crystal & space group & theory & result \\
\hline
VNi4Ru & Cmcm & r2SCAN meta-GGA & imaginary dielectric function ε$_2$ (interband only) at 0.5 eV 87; imaginary dielectric function ε$_2$ (interband only) at 0.75 eV 86; imaginary dielectric function ε$_2$ (interband only) at 1 eV 73; imaginary dielectric function ε$_2$ (interband only) at 1.25 eV 67; imaginary dielectric function ε$_2$ (interband only) at 1.5 eV 58; imaginary dielectric function ε$_2$ (interband only) at 2 eV 43 \\
Ba$_7$Ga$_4$Sb$_9$ & Pmmn & r2SCAN+rVV10 & density of electronic states at ε$_F$ 0.028 per eV per atom \\
YScAu6 & C2/m & r2SCAN meta-GGA & Y 4d PDOS at E$_F$ (states/eV/Y atom) 0.75; Sc 3d PDOS at E$_F$ (states/eV/Sc atom) 0.84; Au 5d PDOS at E$_F$ (states/eV/Au atom) 0.072 \\
WRh6Sb & P4/mmm & r2SCAN meta-GGA & resistivity × MFP, worst axis 20.1 ×10⁻¹⁶ Ω m² \\
LiCeYS$_4$ & Imma & r2SCAN+rVV10 & heat of formation -2.02 eV atom⁻¹ \\
Li2Tl2NpS4 & C2/m & r2SCAN meta-GGA & heat of formation -1.29 eV atom⁻¹ \\
G-phase Ti$_6$Co$_7$Al$_{16}$ & - & r2SCAN meta-GGA & average QTAIM charge of Ti 1.12 e; average QTAIM charge of Co -3.97 e; average QTAIM charge of Al 1.32 e \\
RbBiSnBr$_6$ & P312 & r2SCAN shifted to the HSE06 gap + spin-orbit coupling & static index of refraction (electronic only) 2.08; ε$_{inf}$ 4.33; index of refraction n for 589 nm light 2.23; Δn(λ → ∞) 0.024; Δn at 589 nm 0.043; direct absorption edge (α = 1 μm⁻¹) 2.54 eV \\